Computed values

Si2CGe (Pm, #6), at a pressure of 3 GPa | GFN1-xTB (tight binding) | DOS within ~0.2 eV of E_F: 0.059 states/eV per atom
1T-PtSe2 | PBE+D3(BJ) | DOS within ~0.2 eV of E_F: 0.244 states/eV per atom | Fermi-surface average of v_F: 4.754 10⁵ m/s | Hill-averaged shear modulus G_H: 44.19 GPa | Hill Young's modulus E_H: 109.7 GPa | C11: 192.9 GPa | C12: 61.33 GPa
Ti2CuAl (Cmmm, #65), at a pressure of 6 GPa | revTPSS | DOS within ~0.2 eV of E_F: 0.994 states/eV per atom | Fermi-surface average of v_F: 3.102 10⁵ m/s
LuYZrTa (Pmm2, #25) | TPSS | DOS within ~0.2 eV of E_F: 1.050 states/eV per atom | Fermi-surface average of v_F: 2.421 10⁵ m/s
LaAuIn (P-62m, #189), in the LaRhIn lattice | DFT-r2SCAN | DOS within ~0.2 eV of E_F: 0.370 states/eV per atom
ReSTe (R3m, #160), at a pressure of 3 GPa | PBE+D3(BJ) | DOS within ~0.2 eV of E_F: 0.696 states/eV per atom | Fermi-surface average of v_F: 3.492 10⁵ m/s
hcp Ag (P63/mmc) | PBE+D4 | DOS within ~0.2 eV of E_F: 0.285 states/eV per atom | Fermi-surface average of v_F: 12.77 10⁵ m/s
NbMoN2 (P3m1, #156) | revTPSS | DOS within ~0.2 eV of E_F: 0.322 states/eV per atom